When rhombohedral SrMgCuGa [R3m] is calculated with hybrid DFT (HSE06), the atomic volume is 25.2 Å³/atom. We ran DFT-PBEsol on rhombohedral Ba3Lu4O9 [R3] (+1.5% shear deformation between [1-100] and [0001]) (remark: without LO-TO splitting) and found that its top zone-centre optical mode is 671 cm^-1. We ran rMS-RPBEl on NiAs-type NbS [P63/mmc] and found that its calculated energy gap is 0.00 eV. We ran DFT-PBEsol on cubic Ti6CuPd [Pm-3] and found that its E_f is -0.23 eV atom⁻¹.